We ran SevenNet-0+D3(BJ) (machine-learned potential) on Ag$_2$CaSnS$_4$ (I$\bar{4}$2m) (remark: doubtful: it relaxed to a cell whose proportions differ from the given one's by over 8%) and found that its B$_0$ is 41 GPa.
We ran PET-OMat-S (machine-learned potential) on MnCo$_3$Ga$_4$ (P4/mmm) (+3% uniaxial strain along [001], other dimensions held) (remark: doubtful: it relaxed to a cell whose proportions differ from the given one's by over 8%) and found that its lowest ω$_{opt}$(Γ) (< 0 if imaginary) is 72.78 1/cm.